DFT results

tetragonal Pt4Zn3Al intermetallic [I4/mmm] was studied in HSEsol, where its calculated E_gap equals 0.00 eV.